{"compound": "tetragonal In₈La₂SrBa₅", "space_group": "No. 139", "system": "+2% biaxial strain in (100), no Poisson relaxation", "method": "vdW-DF", "DOS within ~0.4 eV of EF [states/eV per atom]": 0.742}
{"compound": "monoclinic C₁₀H₆O₆", "space_group": "No. 15", "system": "under 1.5 GPa", "method": "DFT (LDA)", "calculated band gap Eg [eV]": 2.35}
{"compound": "tetragonal GeSnC", "space_group": "No. 119", "method": "DFT-r2SCAN", "volume per atom [Å³/atom]": 18.7}
{"compound": "trigonal Hg₅PbS₆", "space_group": "No. 156", "method": "DFT-PBEsol", "remark": "doubtful: the gap is so narrow that the bands may be crossed or inverted", "calculated minimum direct band gap [eV]": 0.037}